formula, case, functional, remark, result
rearranged form of amorphous SiO2 with F, "recoil ejection of F from the surface, kick along the outward normal to the F atom, which has 1 F-Si bond to the surface and is outermost, 1.45 nm² cell at 0 K", r²SCAN molecular dynamics, not checked against measurements; a learned potential made the glass, est. post-escape outward K.E. of F (recoil energy 8.741 eV) 0.21 eV; est. post-escape outward K.E. of F (recoil energy 10.21 eV) 2.07 eV
AlCl2I(ads) → AlClI(ads) + Cl(ads) on RhAl(110) with mixed Al/Rh termination, -, rev-vdW-DF2, this method missed its lab check; a pose with a barely broken bond is lower; the saddle has no imaginary mode on a rigid slab; the top lies below the separated reactants or products, forward activation barrier from the adsorbed reactant 0.02 eV
gas-phase dissociative electron attachment e⁻ + MoCp(allyl)(CO) → MoCp(allyl)⁻ + CO, -, B2GP-PLYP-D3(BJ)//ωB97X-D3(BJ), not checked against measurements; a ground state's spin is unsure, thermodynamic energy threshold E_thr at 0 K 1.27 eV
AlHCl on the mixed aluminum/nickel-terminated NiAl (110) surface, -, optB88-vdW//rev-vdW-DF2, the same calculation in rev-vdW-DF2 missed its lab check, ΔE_f vs. Al(s) and HCl(g) -2.17 eV
MnP-type RhSi, -, rev-vdW-DF2, -, heat of formation at 298 K from harmonic phonons -0.781 eV/atom
gas-phase ion-pair formation e⁻ + SnH3Et → SnH2Et⁺ + H⁻ + e⁻, -, B2GP-PLYP-D3(BJ)//ωB97X-D3(BJ), not checked against measurements, thermodynamic energy threshold E_thr at 0 K 9.58 eV
"fluorinated β-Ga2O3(010), with 11.6 F per nm²", "reaction Ga(dmae)* + 2 F* → Ga vacancy + GaF2(dmae)(g) (dmae = 2-dimethylaminoethoxide) at a top Ga atom (originally bonded to 3 F and 2 O), 1.37 nm² cell", ωB97M-V//r²SCAN+rVV10, "not checked against measurements; the surface is metastable, as it has a lower form", energy cost of releasing the etch product from the surface into the gas phase 5.54 eV
"AlN(10-10) fully covered with Al-OH and N-H groups (one OH per top Al, one H per top N)", "surface O atom (bonded to H and Al, and to Hf of the adsorbate; donating an H bond to O; level with the adsorbate-free surface's top heavy atom) beside the adsorbed product of the step O-H* + HfCl4 → O-HfCl3* + HCl, 1.08 nm⁻² coverage", r²SCAN ΔSCF on r²SCAN+rVV10 geometries, "its lab check passed, but had no case like this; the surface is metastable, as it has a lower form; the product may have lower forms", "O 1s binding energy (referenced to the vacuum level of the adsorbate-free surface, calibrated to one measured line) 537.13 eV"
cassiterite (SnO2), "tin-site tantalum (Ta_Sn), charge state +1, free-carrier scattering neglected, defect concentration 1 × 10²⁰ cm⁻³", HSE06 (partly with r²SCAN force constants) + T-matrix and Boltzmann transport, the same calculation in r2SCAN missed its lab check on dopants that give free carriers; the defect's scattering is probably a little low, mean defect-induced phonon scattering rate at 1.5 THz 0.74 ns⁻¹; mean defect-induced phonon scattering rate at 2 THz 6.0 ns⁻¹; mean defect-induced phonon scattering rate at 3 THz 62 ns⁻¹; mean defect-induced phonon scattering rate at 4 THz 42 ns⁻¹; mean defect-induced phonon scattering rate at 6 THz 28 ns⁻¹; mean defect-induced phonon scattering rate at 8 THz 60 ns⁻¹
clean Mo(110), "full inhibitor layer of octylphosphonic acid (bound by OctPO3H2 → PC8H18O3* + ½ H2), supercell area 1.54 nm², surface density 5.9 molecules per nm²", RPBE//r²SCAN+rVV10, r2SCAN+rVV10 missed its lab check on layers' densities and losses, mean reaction energy per molecule 0.08 eV; reaction energy of putting back the most weakly held molecule 3.53 eV
amorphous HfO2 with 6.7 OH/nm², "methoxo(methyl)bis(methylcyclopentadienyl)hafnium adsorbed, 1.19 nm² periodic slab model", transition-state theory on rev-vdW-DF2//r²SCAN+rVV10, not checked against measurements; one patch of a glass that a learned potential made, Arrhenius activation energy of molecular desorption at 250 °C 1.21 eV; log10 of the rate constant for non-dissociative desorption in s⁻¹ at 150 °C 4.9; log10 of the rate constant for non-dissociative desorption in s⁻¹ at 250 °C 7.7; log10 of the rate constant for non-dissociative desorption in s⁻¹ at 350 °C 9.5; log10 of the rate constant for non-dissociative desorption in s⁻¹ at 450 °C 10.9
solid Ga(C9H21Sb)(tBu)3 (C9H21Sb has SMILES C[CH](C)[Sb]([CH](C)C)[CH](C)C), "molecular solid, space group: P21/c, formula units per primitive cell: 4", rev-vdW-DF2, this method missed its lab check on differences between like compounds; this functional's sublimation energies depend on the pseudopotentials, vibrationless sublimation energy Δ_subE at 0 K 136.2 kJ mol⁻¹; approximate solid-to-gas enthalpy change at 298 K (static energy change − 2RT) 131.3 kJ mol⁻¹; static sublimation energy without molecular relaxation 139.6 kJ mol⁻¹; molecular relaxation energy (gas-phase minimum minus isolated molecule at its crystal geometry) -3.4 kJ mol⁻¹
gaseous In(OH)2, -, PBE0-D3(BJ), -, molecular dipole moment 3.53 D; HOMO level -6.45 eV; calculated HOMO–LUMO gap 2.84 eV; ZPE 66.2 kJ mol⁻¹; entropy at 298 K and standard pressure 306 J/(mol K); strongest IR band position (harmonic) 272 cm^-1
AlH(N(CH3)3)/W(110), -, rev-vdW-DF2, -, adsorbate net charge from Bader charge analysis 0.64 e; adsorption-induced work function shift Δφ for a surface area of 1.14 nm² per adsorbate -1.96 eV; maximum harmonic vibrational wavenumber of the adsorbate 3043 cm^-1
"model native oxide of Mo: a-MoO3, 4.1 OH nm⁻²", "reaction O-H* + Mo(cht)(CO)3 → O-Mo(CO)3(cht·H)* (Mo(cht)(CO)3 = tricarbonyl(cycloheptatriene)molybdenum), 1.46 nm² periodic slab model", optB88-vdW//r²SCAN+rVV10, r2SCAN+rVV10 missed its lab check on barriers; an electron probably moves on adsorption; its electronic state is in doubt; one patch of a glass that a learned potential made, barrier height measured from the adsorbed state 2.03 eV
the gas-phase dissociative ionization e⁻ + SnMe(NMe2)2 → SnMe(NMe2) + NMe2⁺ + 2 e⁻, -, PBE0-D3(BJ)//ωB97X-D3(BJ), "not checked against measurements; a ground state's spin is unsure; the ion is taken intact, though it has a lower isomer", thermodynamic energy threshold E_thr at 0 K 9.70 eV